Calculated properties

Calculations on ordered In0.5Ga0.5As (P3m1) (+0.75% biaxial strain in the (11-20) plane) with r2SCAN (remark: without LO-TO splitting) yield a highest Γ-point phonon frequency of 242 1/cm.
With PBE, we obtain for Cu2Cd2N (P4/mmm) an average volume per atom of 16.2 Å³/atom.
Calculations on GeSiAs2O (Cc) (-3.6% biaxial strain in the (100) plane) with r2SCAN yield a hole conductivity effective mass (directional harmonic mean) of 0.430 m₀.
Calculations on alpha-gallium phosphate (+4.5% shear strain between [1-100] and [0001]) with MACE-MPA-0+D3(BJ) (machine-learned potential) yield an E_strained − E_unstrained of 3.168 meV per atom and a tangential stress of 1.748 GPa.
With PET-OMAD-S (machine-learned potential), we obtain for niobium phosphide (P-6m2) (-0.75% biaxial strain in the (10-10) plane) an average volume per atom of 15.4 Å³/atom.
Calculations on CaPbF4 (R-3m) with PBE yield a Debye characteristic temperature from elastic data of 283.3 K.
Calculations on GaO4SrY (I4mm) (at 4 GPa) with PBE yield a unit-cell edge length a of 3.800 Å, a unit cell dimension c of 12.18 Å, a density ρ of 5.859 g/cm^3, a ⟨d_NN⟩ of 2.063 Å, a smallest first-neighbour distance of oxygen of 1.908 Å and a maximum first-shell bond length around oxygen of 2.312 Å.
Calculations on PbSSe2Sn2 (P-3m1) (-2.4% biaxial strain in the (11-20) plane) with PET-OMat-S (machine-learned potential) (remark: without LO-TO splitting) yield a highest Γ-point phonon frequency of 196 1/cm.
Calculations on Co2FePd2 (I4/mmm) with RPBE yield a magnetic moment per atom of 1.40 μ_B/atom.
Calculations on Co2FeNi4Zn (Pmm2) with PBEsol yield a magnetic moment per atom of 0.96 μ_B/atom.
Calculations on Na2O6SnTe (R-3) with PBEsol (remark: doubtful) yield a ⟨d_NN⟩ of 2.017 Å, a unit cell dimension c of 13.41 Å and an average distance from the Te site to its 6 nearest neighbors of 1.936 Å.
With LDA, we obtain for ordered Hf0.5Ti0.5O2 (I-4m2) (+0.5% biaxial strain in the (110) plane) a unit-cell edge length a of 3.852 Å, a unit cell dimension c of 10.01 Å, a density ρ of 6.489 g/cm^3, a ⟨d_NN⟩ of 1.966 Å, a smallest first-neighbour distance of titanium of 1.956 Å and a maximum first-shell bond length around titanium of 1.962 Å. In the lab, unstrained Hf0.5Ti0.5O2 (Pbcn) shows a density of 7.21 g/cm³.